Simulation summary

## KTeOF₃ in P4₂/n, #86
DFT (r2SCAN) results
enthalpy of formation: -2.3 eV/atom

## ZnCoHf₂ in P4/mmm, #123
DFT (r2SCAN) results
total DOS at the Fermi energy calculated with SOC: 0.84 per eV per atom
cohesion energy calculated with SO coupling: 4.84 eV/atom

## AsOF₃ in P1, #1
r2SCAN+rVV10 results
pressure coefficient of the band gap dE_g/dP: -99.2 meV/GPa
calculated band gap volume deformation potential: 1.51 eV
calculated derivative of the smallest direct gap with respect to ln V: 1.51 eV
bulk modulus −V(∂P/∂V): 15.2 GPa

## Y₂LaRb₃S₆ in C2/m, #12
r2SCAN+rVV10 results
m*h,a: 0.77 m_e
mh* along b: 0.78 m_e
mh* (⊥ ab plane): 4.4 m_e

## NpAg₂Cs₃Br₉ in P3̄m1, #164
r2SCAN+rVV10 results
electron eff. mass (ab plane): 5.0 m_e
electron effective mass along the c axis: 40 m_e

## CuTiSc in P4/nmm, #129
DFT (r2SCAN) results
elastic constant C11: 150 GPa
elastic constant C12: 54.4 GPa
elastic constant C13: 79.3 GPa
elastic constant C33: 152 GPa
elastic constant C44: 47.8 GPa
elastic constant C66: 36.3 GPa

## NbTiN₂ in P4/mmm, #123
DFT (r2SCAN) results
small-sphere absorption in water over the 400–700 nm range: 45 μm²/μm³
small-sphere absorption in water over the 700–1350 nm range: 0.98 μm²/μm³

## TlCsSiTe₂S in C2/m, #12
r2SCAN+rVV10 shifted to the HSE06 gap results
refractive index in the long-wavelength limit: 2.47
electronic dielectric constant: 6.08
optical constant n at 589 nm: 2.73
long-wavelength birefringence: 0.162
birefringence at 589 nm: 0.151
optical absorption edge at 1 μm⁻¹ (direct transitions only): 2.56 eV

## AgVZr₂N in P4/mmm, #123
DFT (r2SCAN) results
Zr 4d PDOS per atom integrated over occupied states: 2.9
EF-referenced center of mass of the occupied Zr 4d partial DOS: -2.29 eV
V 3d PDOS per atom integrated over occupied states: 3.7
EF-referenced center of mass of the occupied V 3d partial DOS: -1.68 eV
Ag 4d PDOS per atom integrated over occupied states: 9.7
EF-referenced center of mass of the occupied Ag 4d partial DOS: -5.25 eV

## Pt₂SbS₄ in I4₁/a, #88
DFT (r2SCAN) results
unscreened intraband plasma energy: 1.73 eV
lowest unscreened intraband plasma energy over electric-field directions: 0.90 eV
position of the lowest plasmon resonance: 20.97 eV
solar absorptance of an opaque sample: 61 %
daylight transmittance of a 10 nm film: 34 %
hyperbolic spectral bandwidth Δ(ħω): 0.00 eV

## GaLaGe in Cc, #9
DFT (r2SCAN) results
Fermi-level density of states: 0.20 per eV per atom

## Zr2Pt9Cu in P4/mmm
DFT (r2SCAN) results
ε″ (interband, 3 eV): 19
ε″ (interband, 5 eV): 9.4